Computed values

| compound | case | method | remark | result |
|---|---|---|---|---|
| (100) crystal plane of beta-phase ZrF4, as a surface | reaction Zr* + 4 F* + 3 CF3COOH(g) → Zr vacancy + ZrF(CF3COO)3(g) + 3 HF(g) at a top Zr atom (originally bonded to 6 F), 1.54 nm² surface cell | RPBE//r²SCAN+rVV10 | r2SCAN+rVV10 missed its lab check on which materials etch | ΔE_rxn per atom removed (overall reaction) 1.98 eV |
| hcp Re(0001)–hcp Ru(0001) contact | listed bottom to top, strain ≤ 1%, close-packed rows parallel | r²SCAN | this method missed its lab check; an idealized interface | W_ad (Ru on Re) 5.93 J/m² |
| amorphous InGaZnO4 generated with a cooling rate of 270 K/ps | Zn atom (bonded to 4 O; 3.58 Å from the defect) at an O vacancy (charge +2; the missing O was bonded to 1 In, 1 Ga and 1 Zn; nearest metals Zn at 1.7 Å, In at 2.1 Å, Ga at 2.9 Å, Zn at 3.2 Å and Zn at 3.5 Å) | LAK on r²SCAN geometries | such values missed their lab check; a learned potential made the glass; includes a lasting rearrangement of the glass | ⁶⁷Zn quadrupole coupling C_Q (eQV_zz/h) -18.9 MHz |
| the gas-phase dissociative ionization e⁻ + EtC≡CEt → CH3CH2CC + C2H5⁺ + 2 e⁻ | parent molecule: 3-hexyne | r²SCAN-D4//ωB97X-D3(BJ) | - | thermodynamic threshold energy at 0 K 13.30 eV |
| clean (110) facet of W | reaction Hf(OtBu)4 → Hf(OtBu)3* + OtBu* (Hf(OtBu)4 = tetrakis(tert-butoxo)hafnium) at a full inhibitor layer of butylphosphonic acid (bound by BuPO3H2 → PC4H10O3* + ½ H2; 5.4 per nm²), less one molecule per cell,, lateral cell area 1.48 nm², under 10 Pa of gas | transition-state theory on rev-vdW-DF2//r²SCAN+rVV10 | not checked against measurements; a surface atom is drawn up, over an unknown barrier; from a constrained structure, not a true saddle; the final products' energy is unknown; the inhibitors move aside, over an unknown barrier; the reference layer relaxed to a lower form; with estimated vibrations | log10 of the net turnover frequency in s⁻¹ at 150 °C, neglecting competing reactions -126.9; log10 of the net turnover frequency in s⁻¹ at 250 °C, neglecting competing reactions -104.0; log10 of the net turnover frequency in s⁻¹ at 350 °C, neglecting competing reactions -88.5 |
| C at the asymmetric 61.9° grain boundary (1 -5 5)/(-7 -1 1) (Σ17) in fluorite CoSi2 | lowest-energy configuration found, 3.96 solute atoms/nm² | r²SCAN | not checked against measurements; a lower structure may exist | average segregation energy per solute atom relative to the most stable site in bulk CoSi2 (negative if bound) -1.64 eV |
| hydroxylated monoclinic HfO2(001) with 7.6×10¹⁴ cm⁻² bridging OH groups | reaction O-H* + Sn(NMe2)4 → O-Sn(NMe2)3* + HNMe2 (first ligand exchange), 1.06 nm² surface cell | r²SCAN+rVV10 | not checked against measurements | binding energy before reaction (negative if bound) -2.14 eV; reaction energy from separated reactants to separated products -1.63 eV; energy of reaction from isolated reactants to isolated products, at the best site identified -2.29 eV; reaction energy ΔE, separated reactants → adsorbed products (before desorption) -2.29 eV; desorption energy of the gaseous product 0.66 eV |
| amorphous indium gallium zinc oxide with an atomic ratio of In:Ga:Zn = 1:3:2 | O atom (bonded to 2 Ga and 2 Zn at 1.89 to 2.16 Å), quenched structure 2, no defects | HSE06 on r²SCAN geometries | such values missed their lab check; a learned potential made the glass | NQCC C_Q for ¹⁷O 3.98 MHz |